cyclopentadienyl on the Ru(10-11) surface, 1.59 nm² cell by rev-vdW-DF2 (remark: not checked against measurements; a forced packing, past saturation) → average formation energy per adsorbate with respect to CH4 and H2 gases, 4.4 adsorbates/nm² 4.55 eV
ZrO2 in Pca21, interstitial Ti by G0W0@r2SCAN + r2SCAN relaxation energies (remark: a lower state may be missing; less sure for a partly filled d or f shell; the host's gap may be too narrow; not converged with the cell's size; not checked against measurements) → transition level ε(+4/+3) measured from the VBM 2.79 eV
coherent, periodic (110) multilayer of perovskite-phase SrTiO3 and BaTiO3, 2 and 2 cation planes in turn, stress-free, space group Pc, pseudocubic axes a ≤ b, single domain at 0 K and fixed strain by DFT (PBEsol) (remark: the same calculation in r2SCAN+rVV10 missed its lab check; the cell is polar, so this may be a frozen ferroelectric's response; omits the quantum motion that keeps real SrTiO3 non-polar) → orientationally averaged static dielectric constant 112, static k value (out of plane) 109, total (electronic + ionic) dielectric constant along a 93.5, static permittivity in the b direction 93.5, ε_c(0) 150
Mo in Im-3m, free-standing 0.63 nm thick (100) film, 4 atomic layers, with 10.1 H atoms/nm² adsorbed in an ordered layer on the top face by RPBE on rescaled r2SCAN geometries → density of states at the Fermi energy per conductor atom 1.07 states/(eV atom)